Computed values

According to SevenNet-0 (machine-learned potential), PbTeO₃ [P2₁/m, #11] (+1% strain applied along the [010] axis) has an energy relative to the unstrained cell of 0.308 meV/atom and a uniaxial stress, positive in tension of 0.554 GPa. At the MACE-MPA-0 (machine-learned potential) level, FeCoB₂ [Pmn2₁, #31] (+1.5% biaxial strain parallel to (010), zero out-of-plane strain) shows an energy relative to the unstrained cell of 6.517 meV/atom and a mean in-plane stress, positive in tension of 8.715 GPa. At the GGA-PBEsol level, argutite (GeO₂) ([100] axis strained by +2%, remaining dimensions unchanged) shows an energy relative to the unstrained cell of 2.940 meV/atom and a uniaxial stress, positive in tension of 5.549 GPa. According to PET-OMat-S (machine-learned potential), Li₂GeMoO₆ [R3̄, #148] ([112̄0]–[11̄00] shear strain: +3%) has an energy relative to the unstrained cell of 3.133 meV/atom and a shear stress of 3.355 GPa. According to optB88-vdW, WMoS4 [P-6m2] (+0.75% biaxial strain in the (0001) plane) has an energy relative to the unstrained cell of 1.724 meV/atom and a mean in-plane stress, positive in tension of 1.976 GPa. At the SevenNet-0 (machine-learned potential) level, CaCuAlSb₂ [P3m1, #156] (+1.5% isotropic strain within the (0001) plane) shows an energy relative to the unstrained cell of 3.027 meV/atom and a mean in-plane stress, positive in tension of 1.111 GPa. At the PET-OMat-S (machine-learned potential) level, ordered In₀.₅Al₀.₅P₀.₅Sb₀.₅ [Pmm2, #25] (-2% isotropic strain within the (001) plane) shows an energy relative to the unstrained cell of 5.423 meV/atom and a mean in-plane stress, positive in tension of -1.594 GPa. At the GGA-PBE level, rutile SnO₂ [P4₂/mnm, #136] (+2.4% biaxial strain parallel to (110), zero out-of-plane strain) shows an energy relative to the unstrained cell of 19.75 meV/atom and a mean in-plane stress, positive in tension of 10.21 GPa. At the MACE-MPA-0 (machine-learned potential) level, SrPbTi₂O₆ [Pmm2, #25] ([001]–[100] shear strain: +4.5%) shows an energy relative to the unstrained cell of 5.101 meV/atom and a shear stress of 2.930 GPa. According to r²SCAN, tetragonal BaTiO₃ [P4mm, #99] (+2% biaxial strain parallel to (001), zero out-of-plane strain) has an energy relative to the unstrained cell of 11.90 meV/atom and a mean in-plane stress, positive in tension of 7.270 GPa. According to MACE-MPA-0 (machine-learned potential), ordered VTa₀.₅Nb₀.₅O₄ [C2/m, #12] ([100] axis strained by +3%, remaining dimensions unchanged) has an energy relative to the unstrained cell of 7.046 meV/atom and a uniaxial stress, positive in tension of 6.413 GPa. According to SevenNet-0 (machine-learned potential), TiRu₂Al [P4/mmm, #123] ([001] axis strained by +3%, remaining dimensions unchanged) has an energy relative to the unstrained cell of 10.56 meV/atom and a uniaxial stress, positive in tension of 7.806 GPa. According to GGA-PBEsol, HfGe2SiO8 [Pm] (+1.6% biaxial strain in the (001) plane) has an energy relative to the unstrained cell of 5.725 meV/atom and a mean in-plane stress, positive in tension of 5.886 GPa. According to PET-OMat-S (machine-learned potential), PbSnSeTe [P4/mmm] (+1.2% biaxial strain in the (001) plane) has an energy relative to the unstrained cell of 3.048 meV/atom and a mean in-plane stress, positive in tension of 1.240 GPa. At the GGA-PBE level, Sn3Ge2SiN8 [Pm] (-1.5% uniaxial strain along [100]) shows an energy relative to the unstrained cell of 1.296 meV/atom and a uniaxial stress, positive in tension of -1.816 GPa. According to MACE-MPA-0 (machine-learned potential), AlTaS₄ [Cmmm, #65] (+2% strain applied along the [100] axis) has an energy relative to the unstrained cell of 4.845 meV/atom and a uniaxial stress, positive in tension of 3.697 GPa. According to CHGNet 0.3.0 (machine-learned potential), ordered Mg₀.₅Cd₀.₅Co₂O₄ [F4̄3m, #216] (-0.75% isotropic strain within the (110) plane) has an energy relative to the unstrained cell of 0.445 meV/atom and a mean in-plane stress, positive in tension of -0.972 GPa. According to PET-OMAD-S (machine-learned potential), Rb₂TeO₃ [C2/m, #12] (+2% biaxial strain parallel to (010), zero out-of-plane strain) has an energy relative to the unstrained cell of 2.448 meV/atom and a mean in-plane stress, positive in tension of 0.737 GPa. At the PET-OMAD-S (machine-learned potential) level, KAg₃Se₂ [C2/m, #12] (-1.5% isotropic strain within the (010) plane) shows an energy relative to the unstrained cell of 2.033 meV/atom and a mean in-plane stress, positive in tension of -0.953 GPa. At the GGA-PBE level, BaLaGaO₄ [I4mm, #107] (+3% strain applied along the [001] axis) shows an energy relative to the unstrained cell of -0.647 meV/atom. At the SevenNet-0 (machine-learned potential) level, a freestanding sheet of NbReS₄ (under an in-plane biaxial strain of +2.4%) shows an energy relative to the unstrained cell of 12.80 meV/atom and a mean in-plane stress, positive in tension of 2.642 N/m. At the MACE-MPA-0 (machine-learned potential) level, AgIn₃ [I4/mmm, #139] (+2% isotropic strain within the (001) plane) shows an energy relative to the unstrained cell of 2.112 meV/atom and a mean in-plane stress, positive in tension of 0.655 GPa. According to EAM (force field), TiTa₃Co₈ [P3m1, #156] (-1.5% strain applied along the [0001] axis) has an energy relative to the unstrained cell of 1.964 meV/atom and a uniaxial stress, positive in tension of -3.202 GPa. According to GGA-PBEsol, WReO₆ [Pmma, #51] (+3% strain applied along the [100] axis) (remark: doubtful) has an energy relative to the unstrained cell of 8.737 meV/atom.